First-principles data

Compound & Symmetry & Method & Result \\
\hline
Ca$_{2}$Ag$_{2}$Al$_{3}$ & #12 & DFT-r2SCAN & number of 4d electrons per silver atom in filled states 9.8; mean energy of the filled silver 4d states measured from the Fermi level -5.62 eV; number of 3p electrons per aluminum atom in filled states 2.7; mean energy of the filled aluminum 3p states measured from the Fermi level -2.59 eV \\
KGe$_{3}$AsP$_{2}$ & #26 & r2SCAN+rVV10 & E(VB) − E(VB−1) 0.00 eV \\
β-GaS & - & r2SCAN+rVV10 & conduction-band effective mass 0.53 mₑ \\
ScCr6GaGe5 & Pm & DFT-r2SCAN & density of electronic states at ε$_{F}$ 0.30 per eV per atom \\